DFT results

amorphous InGaZnO4 cooled from the melt at 3 K/ps, O atom (bonded to 1 In and 2 Ga; 3.71 Å from the defect) at interstitial H (charge -1; as a hydroxyl; nearest metals Ga at 2.4 Å, In at 2.5 Å, Zn at 2.6 Å, In at 2.6 Å and Ga at 3.5 Å) | LAK on r2SCAN geometries (remark: such values missed their lab check; a learned potential made the glass; metals trap two of the electrons, and in HSE06 such forms are almost never as stable as charge +1; includes a lasting rearrangement of the glass) | quadrupole coupling C_Q of ¹⁷O: 5.63 MHz